Computed values

the reaction CH3C(O)NC* → CH3CO* + CN* on Rh(111) was studied in rev-vdW-DF2, where its length of the breaking N-C bond in the transition state equals 1.82 Å, its ν‡ (magnitude of the imaginary frequency, fixed slab) equals 382 1/cm, its q_ads(TS), net Bader charge equals -0.72 e and its E_ZPE(TS) − E_ZPE(IS) equals -0.08 eV.
the reaction CH3NC(CH3)NC* → CH3CNCH3* + CN* on Al/Ni-terminated NiAl(110) was studied in rev-vdW-DF2, where its length of the breaking N-C bond in the transition state equals 1.85 Å, its ν‡ (magnitude of the imaginary frequency, fixed slab) equals 293 1/cm, its q_ads(TS), net Bader charge equals -2.04 e and its E_ZPE(TS) − E_ZPE(IS) equals -0.07 eV.
Within rev-vdW-DF2, the surface reaction CH3C(O)NC_ads → CH3CO_ads + CN_ads over Cu(111) is found to have a length of the breaking N-C bond in the transition state of 1.74 Å, a ν‡ (magnitude of the imaginary frequency, fixed slab) of 378 1/cm, a q_ads(TS), net Bader charge of -0.77 e and an E_ZPE(TS) − E_ZPE(IS) of -0.08 eV.
breakdown of CH3N(CH2)CH2CHN(CH2)CH3 already adsorbed on Co/Si-terminated CoSi(100) into CH3NCH2CHN(CH2)CH3* and CH2* was studied in rev-vdW-DF2, where its length of the breaking N-C bond in the transition state equals 2.00 Å, its ν‡ (magnitude of the imaginary frequency, fixed slab) equals 397 1/cm, its q_ads(TS), net Bader charge equals -1.33 e and its E_ZPE(TS) − E_ZPE(IS) equals -0.12 eV.